Simulation summary

Y2Ni4InGe3 (space group P-4m2) / r2SCAN / mean atoms-in-molecules (AIM) basin volume for Y 15.3 Å^3 / mean atoms-in-molecules (AIM) basin volume for Ni 15.2 Å^3 / mean atoms-in-molecules (AIM) basin volume for In 18.5 Å^3 / mean atoms-in-molecules (AIM) basin volume for Ge 18.5 Å^3
Rb2Pu2TiS6 (space group C2/m) / r2SCAN+rVV10 / mean atoms-in-molecules (AIM) basin volume for Rb 28.2 Å^3 / mean atoms-in-molecules (AIM) basin volume for Pu 20.2 Å^3 / mean atoms-in-molecules (AIM) basin volume for Ti 9.4 Å^3 / mean atoms-in-molecules (AIM) basin volume for S 31.3 Å^3
LaMnAs2 (space group I4/mmm) / r2SCAN / mean atoms-in-molecules (AIM) basin volume for La 22.1 Å^3 / mean atoms-in-molecules (AIM) basin volume for Mn 13.9 Å^3 / mean atoms-in-molecules (AIM) basin volume for As 26.6 Å^3
Gd2YNiPt2Sn3 (space group Amm2) / r2SCAN / mean atoms-in-molecules (AIM) basin volume for Gd 17.1 Å^3 / mean atoms-in-molecules (AIM) basin volume for Y 15.1 Å^3 / mean atoms-in-molecules (AIM) basin volume for Ni 16.3 Å^3 / mean atoms-in-molecules (AIM) basin volume for Pt 27.4 Å^3 / mean atoms-in-molecules (AIM) basin volume for Sn 23.6 Å^3
ZrV2Ni4As4 (space group Pm) / r2SCAN / mean atoms-in-molecules (AIM) basin volume for Zr 13.1 Å^3 / mean atoms-in-molecules (AIM) basin volume for V 10.8 Å^3 / mean atoms-in-molecules (AIM) basin volume for Ni 12.5 Å^3 / mean atoms-in-molecules (AIM) basin volume for As 19.3 Å^3
Cu7Au4Ge (space group P-1) / r2SCAN / mean atoms-in-molecules (AIM) basin volume for Cu 11.5 Å^3 / mean atoms-in-molecules (AIM) basin volume for Au 19.3 Å^3 / mean atoms-in-molecules (AIM) basin volume for Ge 15.2 Å^3
CsScP2S7 (space group C2) / r2SCAN+rVV10 / mean atoms-in-molecules (AIM) basin volume for Cs 37.4 Å^3 / mean atoms-in-molecules (AIM) basin volume for Sc 10.2 Å^3 / mean atoms-in-molecules (AIM) basin volume for P 10.1 Å^3 / mean atoms-in-molecules (AIM) basin volume for S 30.5 Å^3
Sc2(SeO3)2(SeO4) (space group P2_1/c) / r2SCAN / mean atoms-in-molecules (AIM) basin volume for Sc 8.4 Å^3 / mean atoms-in-molecules (AIM) basin volume for Se 14.7 Å^3 / mean atoms-in-molecules (AIM) basin volume for O 15.8 Å^3
Ta2Nb4Si3C3 (space group C2/c) / r2SCAN / mean atoms-in-molecules (AIM) basin volume for Ta 12.9 Å^3 / mean atoms-in-molecules (AIM) basin volume for Nb 12.8 Å^3 / mean atoms-in-molecules (AIM) basin volume for Si 18.3 Å^3 / mean atoms-in-molecules (AIM) basin volume for C 11.4 Å^3
CaPdSn6 (space group Amm2) / r2SCAN / mean atoms-in-molecules (AIM) basin volume for Ca 15.5 Å^3 / mean atoms-in-molecules (AIM) basin volume for Pd 21.5 Å^3 / mean atoms-in-molecules (AIM) basin volume for Sn 28.3 Å^3
ordered Ba1.5Ca0.5Sn (space group Ibam) / r2SCAN / mean atoms-in-molecules (AIM) basin volume for Ba 35.5 Å^3 / mean atoms-in-molecules (AIM) basin volume for Ca 17.6 Å^3 / mean atoms-in-molecules (AIM) basin volume for Sn 66.8 Å^3
PtGa (space group Pnma) / r2SCAN / mean atoms-in-molecules (AIM) basin volume for Pt 21.1 Å^3 / mean atoms-in-molecules (AIM) basin volume for Ga 12.3 Å^3